Calculated properties

the lead tin selenide Pb₅SnSe₆ in P2/m, no. 10 was studied in r²SCAN, where its minimum first-shell distance around Sn equals 3.037 Å and its maximum distance from Sn to its first-shell neighbors equals 3.037 Å.